Simulation summary

An ordered monolayer of the phosphonic acid C8H19O3P (R-PO(OH)2 → RPO3* + H2, R = octyl) on unmodified cobalt (0001) (3.17 molecules per nm², 1 per cell) was studied in BEEF-vdW on rev-vdW-DF2 geometries (remark: not checked against measurements; uncertain by about 0.2 μB), where its adsorption-induced change in the spin magnetic moment of the ferromagnetic slab equals 0.2 μB per molecule.